Task: estimate the RPBE-D3//r²SCAN+rVV10 result for Ta(NMe2)5 adsorbed on amorphous SiO2 with 4.1 OH per nm² (coverage 0.69 per nm², reacted: TaC10H31N5 (with H from the surface, on O)) (remark: the same calculation in r2SCAN+rVV10 missed its lab check; one small patch, and a learned potential made the glass; the surface is metastable, as it has a lower form; other products may be lower).
Answer: adsorption energy of the reacted state relative to the gas-phase molecule (negative if exothermic) -1.98 eV

Task: estimate the r2SCAN result for an H atom (neighbours Ga at 1.60 Å (which has 3 O), In at 2.21 Å (5 O); nearest O at 2.56 and 2.66 Å) at an O vacancy holding one H (charge -1; as H on metal; the missing O was bonded to 1 In, 1 Ga and 1 Zn; nearest metals Ga at 2.0 Å, In at 2.1 Å, Zn at 2.4 Å, In at 3.2 Å and Zn at 3.5 Å) in amorphous In-Ga-Zn oxide (In:Ga:Zn = 1:1:4) (remark: such values missed their lab check, which had only other elements; a learned potential made the glass; it may ionize in a larger cell; metals trap two of the electrons, and in HSE06 such forms are almost never as stable as charge +1).
Answer: ²H QCC (C_Q) 0.061 MHz and asymmetry parameter of the nuclear quadrupole interaction 0.32

Task: estimate the r2SCAN result for TiN (titanium mononitride) in Fm-3m (tensile axis [100], superimposed isotropic tension held at 2 GPa, remaining stresses relaxed, with the hydrostatically expanded crystal as the stress and strain reference) (remark: not checked against measurements; approximate; only a few wavevectors were tested).
Answer: true stress at the onset of the first instability (soft phonon mode) 26.9 GPa and critical engineering tensile strain ε_c for the first lattice instability 7.5 %

Q: What does r2SCAN give for Li_Ga–Fᵢ in GaN (gallium(III) nitride) (charge-state-specific ground-state geometry) (remark: not checked against measurements)?
A: The algebraically smallest eigenvalue of P_ij, the elastic dipole tensor, in the -2 charge state with E_F at the valence-band edge (positive if the crystal expands) is 7.9 eV, the middle principal elastic dipole moment at charge -2, Fermi level at VBM (sign convention: positive expands the crystal) is 10.1 eV and the highest elastic dipole principal value for the defect with charge -2, Fermi level at the top of the valence band (expansion positive) is 19.1 eV.

Task: estimate the transition-state theory on ωB97M-V//r²SCAN+rVV10 result for the reaction H* + H* → H2(g) (recombinative desorption) at the two atoms of one dimer (In-H and P-H) on InP (001) (2x4 mixed-dimer reconstruction, otherwise clean) (surface cell area 2.77 nm²) (remark: r2SCAN+rVV10 missed its lab check on barriers).
Answer: log k (base 10, s⁻¹), 400 °C 1.2, log k (base 10, s⁻¹), 550 °C 3.4 and log k (base 10, s⁻¹), 700 °C 4.9

Task: estimate the PBEsol ΔSCF on r²SCAN+rVV10 geometries result for an Al atom (bonded to 2 C and Cl, and to O of the surface) of intact adsorbed AlMe2Cl on OH-terminated 4H-SiC(0001) (one OH per surface Si atom) (areal coverage of 1.02 per square nanometer) (remark: its lab check passed, but had no case like this; an idealized termination; its calibration, in a metal, may not carry over).
Answer: Al 2p3/2 binding energy (referenced to the vacuum level of the adsorbate-free surface, calibrated to one measured line) 77.99 eV

Task: estimate the r2SCAN result for P42/nmc-phase HfO₂ whose cation sites are 6.25% Sm and whose O sites are 1.56% vacant, the vacancies compensating the dopant (zero stress, one Hf₃₀Sm₂O₆₃ special quasirandom structure (SQS)) (remark: not checked against measurements; the tetragonal cell is distorted, and is tetragonal only on average).
Answer: shortest axis of the pseudocubic unit cell 5.094 Å, length of the middle pseudocubic axis 5.119 Å and long-axis lattice parameter of the pseudocubic cell 5.166 Å

Q: What does r2SCAN give for an O atom (of a hydroxyl; neighbours Ga at 1.92 Å (which has 5 O), In at 2.21 Å (6 O), In at 2.52 Å (6 O); H at 0.969 Å; 0.97 Å from the defect) at interstitial H (charge +1; as a hydroxyl; nearest metals Ga at 2.4 Å, In at 2.6 Å, Ga at 2.9 Å, In at 3.0 Å and In at 3.2 Å) in amorphous In-Ga oxide (In:Ga = 1:1) (remark: such values missed their lab check; a learned potential made the glass)?
A: The C_Q (e²qQ/h) of ¹⁷O is -6.69 MHz and the asymmetry parameter of the nuclear quadrupole interaction is 0.41.

Q: What does ωB97M(2)//PBE0-D3(BJ) give for the gas-phase reaction SeH(NCO) → Se + HNCO (remark: not checked against measurements)?
A: The molar enthalpy of reaction, Δ_rH_m, at 298 K is 98.7 kJ mol⁻¹.

Task: estimate the r²SCAN+rVV10 result for Cl₂ at the β-Si₃N₄(0001) surface with F and NH densities of 6.0 and 6.0 per nm² (molecular adsorption, coverage 0.67 nm⁻²).
Answer: sum of the net atomic Bader charges over the adsorbate 0.02 e and vacuum level shift ΔE_vac due to adsorption -0.06 eV

Q: What does r²SCAN+rVV10 give for B2H6 adsorbed on amorphous Al₂O₃ with 7.2 OH/nm² (1.11 nm² surface unit cell) (remark: includes a surface proton's move; one patch of a glass that a learned potential made; the slab has a lower form)?
A: The closest B···O contact, B of the molecule to O of the surface is 2.86 Å and the net Bader charge of the adsorbed molecule is -0.02 e.

Task: estimate the transition-state theory on rev-vdW-DF2//r²SCAN+rVV10 result for the reaction Hf(OtBu)4 → Hf(OtBu)3* + OtBu* (Hf(OtBu)4 = tetrakis(tert-butoxo)hafnium) at a full inhibitor layer of (dimethylamino)trimethylsilane (bound by SiMe3(NMe2) → SiC5H14N* + ½ H2; 1.9 per nm²) on Ru(0001) (clean surface) (1.57 nm² periodic slab, gas held at 10 Pa) (remark: not checked against measurements; from a constrained structure, not a true saddle; the final products' energy is unknown; the inhibitors move aside, over an unknown barrier; with estimated vibrations).
Answer: lg(r_net / s⁻¹) per site, competing pathways excluded, T = 150 °C -37.2, lg(r_net / s⁻¹) per site, competing pathways excluded, T = 250 °C -31.1 and lg(r_net / s⁻¹) per site, competing pathways excluded, T = 350 °C -26.9

Q: What does r2SCAN give for an O atom (bonded to 3 In; to 4 In without the defect; 2.58 Å from the defect) at an O vacancy holding one H (charge -1; as H on metal; the missing O was bonded to 3 In and 1 Ga; nearest metals Zn at 1.4 Å, In at 1.8 Å, In at 2.3 Å, Ga at 3.0 Å and Ga at 3.5 Å) in InGaZnO₄ (amorphous, low density, 5.53 g/cm³) (remark: such values missed their lab check; a learned potential made the glass; metals trap two of the electrons, and in HSE06 such forms are almost never as stable as charge +1; includes a lasting rearrangement of the glass)?
A: The C_Q (e²qQ/h) of ¹⁷O is 5.07 MHz and the asymmetry parameter of the nuclear quadrupole interaction is 0.86.

Q: What does r²SCAN+rVV10 give for an isolated slab with 6 metal-atom layers built from bulk ferroelectric Pca21 HfO₂ in the (001) orientation (uncapped film with its in-plane lattice relaxed, polar direction c, areas of the unrelaxed cut, sides named by that cut's polarization) (remark: not checked against measurements; the film left that phase as it relaxed, and what it became depends on the search)?
A: The ECoN in cation layer 1 (numbered from the positive face of the polarization) is 4.9, the ECoN in cation layer 2 (numbered from the positive face of the polarization) is 6.2, the ECoN in cation layer 3 (numbered from the positive face of the polarization) is 6.4, the ECoN in cation layer 4 (numbered from the positive face of the polarization) is 6.4, the ECoN in cation layer 5 (numbered from the positive face of the polarization) is 6.2 and the ECoN in cation layer 6 (numbered from the positive face of the polarization) is 4.9.

Q: What does r²SCAN with HSE06 band edges give for W on Al's site in GaAl7N8 in Cm (an ordered alloy, on the 4b site with 4 N neighbours at a mean 1.89 Å, in the growth that favours it most, with chemical potentials relative to the elements of 0 eV for W and -2.23 eV for Al) (remark: an unsure finite-size correction; not checked against measurements)?
A: The formation energy at the VBM for charge state +3 is -3.65 eV and the formation energy at the VBM for charge state -3 is 20.05 eV.

Q: What does optB88-vdW//rev-vdW-DF2 give for the elementary step CH₃C(CH₂)NC(CH₃)NCCH₂* → CH₂C(CH₂)NC(CH₃)NCCH₂* + H* on the Ni-terminated (100) surface of δ-Ni₂Si (axes b < a < c) (remark: the same calculation in rev-vdW-DF2 missed its lab check)?
A: The forward barrier E_a,fwd, referenced to the adsorbed reactant is 0.82 eV and the E_TS relative to the gas-phase reactant is -2.61 eV.